Simulation summary

When full-Heusler Pd2MnSb is calculated with DFT-r2SCAN (remark: has imaginary modes), the most imaginary phonon frequency is -14 cm-1 and the highest phonon frequency is 178 cm-1. We ran DFT-r2SCAN on trigonal Sr3ZrTi2O9 (P-3m1) (remark: has imaginary modes) and found that its most imaginary phonon frequency is -120 cm-1 and its highest phonon frequency is 857 cm-1.